First-principles data

| Compound | Symmetry | Theory | Result |
|---|---|---|---|
| HgRhF6 | R-3 | r2SCAN shifted to the HSE06 gap | refractive index perpendicular to the c axis at 589 nm 1.92; nc(589 nm) 2.12 |
| NiIr2Pt | I-4m2 | r2SCAN | absolute local spin moment on Ni including SOC 0.66 μ_B; absolute local spin moment on Ir including SOC 0.17 μ_B; total spin mag. moment incl. SO coupling 1.00 μB per formula unit |
| MnPd5Sn | P4/mmm | r2SCAN | ρλ along the worst axis 13.3 ×10⁻¹⁶ Ω m²; spin polarization of the current 28 % |
| Y4Ti3O12 | P-1 | r2SCAN | elastic constant C44 49.3 GPa; elastic constant C55 61.2 GPa; elastic constant C66 83.7 GPa; elastic constant C14 -4.8 GPa; elastic constant C15 25.7 GPa; elastic constant C16 9.1 GPa |
| MnIn(BF4)F2 | C2 | r2SCAN+U | average volume of manganese atoms by Bader partitioning 11.7 Å³; average volume of indium atoms by Bader partitioning 37.0 Å³; average volume of boron atoms by Bader partitioning 1.0 Å³; average volume of fluorine atoms by Bader partitioning 16.7 Å³ |
| C6N2Se2S2Cl2 | P2_1/c | r2SCAN+rVV10 | number of 2p electrons per carbon atom in filled states 2.4; centroid of the occupied C 2p PDOS (E_VBM = 0) -6.70 eV; number of 2p electrons per nitrogen atom in filled states 3.5; centroid of the occupied N 2p PDOS (E_VBM = 0) -4.88 eV; number of 4p electrons per selenium atom in filled states 3.4; centroid of the occupied Se 4p PDOS (E_VBM = 0) -4.16 eV |
| CH4I | Ama2 | r2SCAN+rVV10 | nearest-neighbour bond length d(C–H) 1.08 Å; nearest-neighbour bond length d(H–I) 3.33 Å |
| LaEr3S6 | P21/m | r2SCAN shifted to the HSE06 gap | RI at 589 nm (vibration direction 3° from a) 2.63; refractive index at 589 nm for light polarized along b 2.66; refractive index at 589 nm approximately along c* 2.66 |